Simulation summary

Task: estimate the DFT-r2SCAN result for Ti at the Σ11 (113) symmetric tilt grain boundary about [1-10] in bcc Mo (one impurity atom per 0.99 nm²) (remark: not checked against measurements).
Answer: E_seg^FS (substitutional site in bulk Mo → most stable site on either fracture surface, negative = bound) -0.04 eV

Task: estimate the r²SCAN+rVV10 result for tetragonal (P42/nmc) Hf0.5Zr0.5O2 with Fe on 12.5% of the cation sites and compensating vacancies on 3.12% of the O sites (stress-free, one quasi-random Hf14Zr14Fe4O62 cell) (remark: the tetragonal cell is distorted, and is tetragonal only on average).
Answer: effective coordination number of O 3.3 and average length of bonds to O 2.115 Å

Task: estimate the DFT-PBEsol result for the band of the scissor of NH2 bonded to Mo (one mode per cell) at the reacting site after the step N-MoCl4* + NH3 → N-MoCl3(NH2)* + HCl (earlier: MoCl5 binds at N-H and loses Cl as HCl; one surface proton had also moved) on (0001)-oriented β-Si3N4 with 6.0 NH2 and 6.0 NH surface species per nm² (1.5 nm² surface cell) (remark: not checked against measurements; the product may have lower forms).
Answer: IR intensity per cell with the field normal to the surface 23 km/mol

Task: estimate the DFT-r2SCAN result for an O atom (bonded to 1 In and 2 Zn; 3.33 Å from the defect) at interstitial H (charge -1; as H on metal; nearest metals Ga at 1.7 Å, Zn at 1.8 Å, Zn at 2.1 Å, Zn at 3.3 Å and Ga at 3.7 Å) in low-density a-InGaZnO4 (ρ = 5.53 g/cm³) (remark: such values missed their lab check; a learned potential made the glass; usually not the lowest form at this charge; includes a lasting rearrangement of the glass).
Answer: C_Q(¹⁷O) 4.24 MHz and asymmetry parameter η of the electric field gradient tensor 0.50

Q: What does RPBE//rev-vdW-DF2 give for the dissociation of adsorbed Ni(CH3NC(CH3)NCH2) into adsorbed Ni and adsorbed CH3NC(CH3)NCH2 on Al/Ni-terminated NiAl(110)?
A: The activation barrier relative to the adsorbed reactant is 0.87 eV.

Q: What does HSE06+D3(BJ) give for an O vacancy with added N near the interface of amorphous HfO2 on monolayer WSe2 (2.0 Å into the amorphous HfO2 from interface 1) (remark: one site in one model; one charge is only metastable; this method missed its lab check)?
A: The thermodynamic charge transition level ε(0/-1) relative to the valence band maximum of monolayer WSe2 is -0.19 eV.

Task: estimate the rev-vdW-DF2 result for RuH2(PF3) adsorbate on RuAl(100), Al-terminated (remark: this method missed its lab check).
Answer: formation energy referenced to solid Ru and gas-phase HF, PH3 and H2 -3.39 eV

Task: estimate the DFT-HSE06 result for the point defect C_N in wurtzite InN (P63mc) (remark: a further charge may be stable; this method missed its lab check).
Answer: highest thermodynamically stable charge state 0.00 e and q_min (lowest stable charge state) -1 e

Q: What does DFT-PBEsol give for the (11 9 -1) surface of Cu (Fm-3m) (unreconstructed, vicinal to (110)) (remark: not checked against measurements)?
A: The γ_surf is 1.94 J/m^2.

Task: estimate the r²SCAN ΔSCF on r²SCAN+rVV10 geometries result for a Cl atom (in ClSi; bonded to Si) of reacted SiCl2 (split into ClSi (on Ru) and Cl (on Ru)) on clean (0001) surface of ruthenium (adsorption density 0.99 nm⁻²) (remark: its lab check passed, but had no case like this; other products may be lower).
Answer: Cl 2p3/2 binding energy (referenced to the Fermi level, calibrated to one measured line) 198.85 eV

Q: What does DFT-r2SCAN give for the Ru_Al + N_i defect complex in Al (Fm-3m) (108-atom host supercell, defects separated by 2.13 Å, no host atom adjacent to both, 3 aluminum atoms next to the nitrogen)?
A: The relaxation volume change ΔV_rel on pairing is 2.6 Å^3, the largest shift in position of any host atom is 0.12 Å, the q_Bader(Ru) is -2.86 e, the shortest ruthenium-aluminum distance is 2.56 Å, the displacement of Ru from the ideal lattice site is 0.33 Å and the q_Bader(N) is -2.17 e.

Q: What does r²SCAN+rVV10 give for a Ga2Se3 monolayer (α-In2Se3 prototype) (uniform polarization reversal at fixed lattice, at the transition state) (remark: not checked against measurements)?
A: The shortest gallium–selenium distance for 4-coordinate gallium is 2.31 Å, the longest Ga-Se distance for 4-coordinate Ga is 2.48 Å, the shortest gallium–selenium distance for 6-coordinate gallium is 2.39 Å and the longest Ga-Se distance for 6-coordinate Ga is 3.20 Å.